{"formula": "Co12Sr18O35", "sg": "P1", "xc": "HSE06", "calculated band gap Eg [eV]": 2.39}
{"formula": "C4H7LiO6", "sg": "P2_1/c", "xc": "HSE06", "calculated band gap Eg [eV]": 4.51}
{"formula": "Co2Sc5Ge", "sg": "I4/mcm", "xc": "r²SCAN", "calculated band gap Eg [eV]": 0.00}
{"formula": "Y(SeO3)Cl", "sg": "Pnma", "xc": "HSE06", "calculated band gap Eg [eV]": 6.02}
{"formula": "AuLaTeS", "sg": "R-3m", "xc": "HSE06", "calculated band gap Eg [eV]": 0.20}
{"formula": "RaZr(PO4)2", "sg": "C2/m", "xc": "HSE06", "calculated band gap Eg [eV]": 6.16}
{"formula": "Y3NS3", "sg": "Pnma", "xc": "r²SCAN", "calculated band gap Eg [eV]": 1.82}
{"formula": "DyNa2SbTe4", "sg": "P2/m", "xc": "HSE06", "remark": "4f levels left out", "calculated band gap Eg [eV]": 1.40}